r²SCAN molecular dynamics run on chlorine-terminated Si0.5Ge0.5 (100) in the 2×1 reconstruction with singly capped dimer atoms, recoil ejection of SiCl from the surface, kick along the outward normal to the group SiCl as a whole, which has 3 Si-Ge bonds to the surface and whose Si lies 2.03 Å below the highest atom, 1.22 nm² cell at 0 K, one trajectory after a recoil of 7.69 eV finished: magnetisation integrated within the SiCl group's atomic spheres at t = 125.2 fs = 0.20 μB, magnetisation integrated within the SiCl group's atomic spheres at t = 150.55 fs = 0.19 μB, magnetisation integrated within the SiCl group's atomic spheres at t = 179.85 fs = 0.25 μB
r²SCAN molecular dynamics run on H-terminated Si(111) (one H per surface Si) after addition of 0.9 HCl per nm², recoil ejection of SiCl from the surface, kick along the outward normal to the group SiCl as a whole, which has 3 Si-Si bonds to the surface and whose Si lies 2.24 Å below the highest atom, 1.15 nm² cell at 0 K, one trajectory after a recoil of 9.623 eV finished: magnetisation integrated within the SiCl group's atomic spheres at t = 124.09 fs = 0.30 μB